Simulation summary

compound, system, functional, remark, "Cl 2p3/2 core-level binding energy (CLBE, from the surface's pre-adsorption vacuum level, aligned to one measured peak) [eV]"
unfunctionalized (0001) face of hexagonal La2O3, "Cl atom (bonded to Hf) of intact adsorbed HfCl4, coverage 0.83 per nm²", HSE06 ΔSCF on r²SCAN+rVV10 geometries, "its lab check passed, but had no case like this; a little less sure, as it converged slowly", 203.37